Computed values

crystal & space group & system & theory & result \\
\hline
monoclinic SnNbS4 & No. 10 & 2D form, 3L & PBE+D3(BJ) & average nearest-neighbor distance 2.481 Å; thickness between the outermost atoms 14.21 Å; average spacing between adjacent layers 5.624 Å \\
Ba3Al2Si2 & Immm & (010) surface, 10.2 Å film & GGA-PBE & average nearest-neighbor distance 2.882 Å; slab thickness between the outermost nuclei 8.365 Å; shortest nearest-neighbor distance 2.512 Å \\
orthorhombic InNi2Sb & No. 31 & (1 0 0)-oriented surface, slab thickness = 7.7 Å & GGA-PBEsol & average nearest-neighbor distance 2.525 Å; slab thickness between the outermost nuclei 6.108 Å; shortest nearest-neighbor distance 2.514 Å \\
half-Heusler BiCuMg & - & (1 1 0)-oriented surface, slab thickness = 11.2 Å & GGA-PBEsol & average nearest-neighbor distance 2.682 Å; slab thickness between the outermost nuclei 9.294 Å; shortest nearest-neighbor distance 2.543 Å \\
nickel (Ni) & - & (0001)-oriented slab, t ≈ 10 Å, outermost Ni atoms replaced with Au & GGA-PBEsol & average nearest-neighbor distance 2.443 Å; thickness between the outermost atoms 8.886 Å; substituent–host NN distance in the slab 2.832 Å \\
monoclinic W2NbS6 & No. 8 & 2D form, 1L & PBE+D3(BJ) & average nearest-neighbor distance 2.415 Å; thickness between the outermost atoms 3.150 Å; unit-cell edge length a 3.222 Å; cell parameter along the b axis 16.75 Å \\
HgP4 & P21/c & (010) surface, 7.8 Å film & r²SCAN & average nearest-neighbor distance 2.266 Å; slab thickness between the outermost nuclei 6.957 Å; shortest nearest-neighbor distance 2.153 Å \\
trigonal GaBN2 & No. 156 & (11-20)-oriented surface, slab thickness = 7.2 Å & r²SCAN & average nearest-neighbor distance 1.603 Å; slab thickness between the outermost nuclei 6.056 Å; shortest nearest-neighbor distance 1.433 Å \\
monoclinic SnTiSe4 & No. 10 & 2D form, 2L & PBE+D3(BJ) & average nearest-neighbor distance 2.590 Å; thickness between the outermost atoms 9.196 Å; average spacing between adjacent layers 6.008 Å \\
WMoO4 & Cmmm & (100) surface, 13.9 Å film & GGA-PBEsol & average nearest-neighbor distance 1.942 Å; slab thickness between the outermost nuclei 13.76 Å; shortest nearest-neighbor distance 1.817 Å \\
cubic PbZn & No. 221 & (1 1 0)-oriented surface, slab thickness = 7.8 Å & GGA-PBE & average nearest-neighbor distance 3.128 Å; slab thickness between the outermost nuclei 5.095 Å; shortest nearest-neighbor distance 3.119 Å \\
monoclinic ordered Ga0.75Al0.25N & No. 8 & (0 1 0)-oriented surface, slab thickness = 4.7 Å & DFT-LDA & average nearest-neighbor distance 1.835 Å; slab thickness between the outermost nuclei 3.207 Å; shortest nearest-neighbor distance 1.779 Å \\
cubic ZnAu3 & No. 221 & (1 1 1)-oriented surface, slab thickness = 7.0 Å & GGA-PBEsol & average nearest-neighbor distance 2.817 Å; slab thickness between the outermost nuclei 4.706 Å; shortest nearest-neighbor distance 2.803 Å \\
monoclinic In4TeSSe2 & No. 8 & 2D form, 1L & PBE+D3(BJ) & average nearest-neighbor distance 2.644 Å; thickness between the outermost atoms 5.618 Å; unit-cell edge length a 4.066 Å; cell parameter along the b axis 7.014 Å \\
orthorhombic CuAl2 & No. 47 & (1 1 0)-oriented surface, slab thickness = 4.3 Å & GGA-PBEsol & average nearest-neighbor distance 2.648 Å; slab thickness between the outermost nuclei 2.408 Å; shortest nearest-neighbor distance 2.607 Å \\
ScGe & Cmcm & (010) surface, 5.1 Å film & GGA-PBE & average nearest-neighbor distance 2.769 Å; slab thickness between the outermost nuclei 2.496 Å; shortest nearest-neighbor distance 2.769 Å \\
yttrium monoantimonide (YSb) & - & (001)-oriented slab, t ≈ 12 Å, outermost Y atoms replaced with La & GGA-PBEsol & average nearest-neighbor distance 3.060 Å; thickness between the outermost atoms 9.509 Å; substituent–host NN distance in the slab 3.063 Å \\
tetragonal AlInAg2Se4 & No. 82 & (1 0 0)-oriented surface, slab thickness = 15.0 Å & GGA-PBEsol & average nearest-neighbor distance 2.454 Å; slab thickness between the outermost nuclei 15.37 Å; shortest nearest-neighbor distance 2.275 Å \\
VMo3 & Cmmm & (010) surface, 6.6 Å film & GGA-PBEsol & average nearest-neighbor distance 2.610 Å; slab thickness between the outermost nuclei 4.324 Å; shortest nearest-neighbor distance 2.598 Å \\
LaYV2O8 & I-4m2 & (100) surface, 7.3 Å film & GGA-PBEsol & average nearest-neighbor distance 1.804 Å; slab thickness between the outermost nuclei 6.298 Å; shortest nearest-neighbor distance 1.649 Å \\
half-Heusler NiScSb & - & (1 1 0)-oriented surface, slab thickness = 6.4 Å & r²SCAN & average nearest-neighbor distance 2.547 Å; slab thickness between the outermost nuclei 4.588 Å; shortest nearest-neighbor distance 2.457 Å \\
L11 NiCu & R-3m & (10-10) surface, 5.7 Å film & GGA-PBEsol & average nearest-neighbor distance 2.411 Å; slab thickness between the outermost nuclei 4.804 Å; shortest nearest-neighbor distance 2.350 Å \\
cubic In3La & No. 221 & (1 1 1)-oriented surface, slab thickness = 10.9 Å & GGA-PBEsol & average nearest-neighbor distance 3.223 Å; slab thickness between the outermost nuclei 8.164 Å; shortest nearest-neighbor distance 3.131 Å \\
trigonal ZnCu5 & No. 164 & (10-10)-oriented surface, slab thickness = 4.4 Å & GGA-PBEsol & average nearest-neighbor distance 2.450 Å; slab thickness between the outermost nuclei 4.036 Å; shortest nearest-neighbor distance 2.426 Å \\